Simulation summary

Formula, Space group, Theory, Remark, Result
BaAu12, I4/mmm, r²SCAN, "metallic, and in good metals electrons carry most of the heat", K/G 6.79; speed of sound (longitudinal) 2.94 km s⁻¹; transverse elastic wave velocity vt 1.03 km s⁻¹; average sound velocity 1.17 km s⁻¹; characteristic Debye temperature Θ 129 K; glass limit of κ_lat 0.38 W/m-K
TiNi4P2, P4_2/mnm, r²SCAN, -, magnitude of CQ(Ni) 10.9 MHz; highest NQR transition frequency for Ni 5.71 MHz; Vzz at the P nucleus -0.63 ×10²¹ V/m²; η of the EFG at P 0.98
W3Ni3C, Fd-3m, r²SCAN, -, ΔEf -0.01 eV atom⁻¹
BaGaN, C2/m, HSE, -, computed band gap Eg 0.00 eV
Hf3GeO8, P-43m, r²SCAN, -, "DOS effective mass md* of the conduction band 2.6 mₑ; effective density of states in the conduction band at 300 K 1e+20 per cm³; energy separation between the two lowest conduction bands 0.00 eV; hole effective mass mh* 5.0 mₑ; m*_DOS,h 21 mₑ; effective density of states in the valence band at 300 K 2.5e+21 per cm³"
MgTiIr4Zn2, P4/mmm, r²SCAN, -, dNN(Ir–Zn) 2.62 angstrom; dNN(Ti–Ir) 2.62 angstrom; dNN(Mg–Ir) 2.64 angstrom
Ni2RhPt6, C2/m, r²SCAN, -, computed band gap Eg 0.00 eV
La6Sb2Te3S, C2/m, r2SCAN+rVV10, -, G 32.8 GPa; Young's modulus of elasticity 83.4 GPa; negative ratio of transverse to axial strain 0.27; crystallographic density Dx 6.31 g/cm³; K 61.2 GPa; elastic anisotropy index Aᵁ 2.2
LaNiCu, C2/m, r²SCAN, -, magnitude of CQ(Ni) 21.6 MHz; highest NQR transition frequency for Ni 11.2 MHz; Vzz at the Cu nucleus 4.01 ×10²¹ V/m²; η of the EFG at Cu 0.03; magnitude of CQ(Cu) 21.3 MHz; highest NQR transition frequency for Cu 10.7 MHz
Sc2PtZn, Fm-3m, r²SCAN, -, unscreened free-carrier plasma energy ħω_p 4.54 eV; lowest bulk plasmon energy 13.43 eV; localised surface plasmon Q factor (−ε1/ε2) for 633 nm light 0.40; solar absorptance at zero transmittance 43 %; daylight transmission at 10 nm thickness 57 %; average interband contribution to Im(ε) in the 800–2500 nm range 32
W2Mo6Cr, P-3m1, r²SCAN, -, G 129 GPa; Young's modulus of elasticity 331 GPa; negative ratio of transverse to axial strain 0.28; crystallographic density Dx 12 g/cm³; K 255 GPa; elastic anisotropy index Aᵁ 0.21
BaRuZn3, Imma, r²SCAN, -, spectral width of the indefinite-permittivity range 0.00 eV; average interband contribution to Im(ε) in the 800–2500 nm range 24
La5Ge3, P6_3/mcm, r²SCAN, -, mean atomic volume 30.7 Å³ per atom
CuIn3As2Se2, P-4m2, r2SCAN+rVV10, -, real part ε1 of the complex permittivity for 633 nm light 11; ε2 at 633 nm 5.1
BaAsSe3, P2_1/c, r2SCAN+rVV10, -, 5p-projected electron count per Ba site in the occupied bands 6.0; occupied Ba 5p band center relative to the valence band maximum -12.16 eV; 4s-projected electron count per As site in the occupied bands 1.5; occupied As 4s band center relative to the valence band maximum -11.96 eV; 4p-projected electron count per As site in the occupied bands 3.0; 4p-projected electron count per Se site in the occupied bands 4.7
C20H22B2N2O14, P-1, r2SCAN+rVV10, -, electron effective mass m* 8.30 mₑ